Formula  Symmetry  Method  Remark  m*<sub>e</sub> along the heaviest axis [m_0]
monoclinic Li<sub>2</sub>PdF<sub>4</sub>  No. 14  r2SCAN+rVV10  or more  50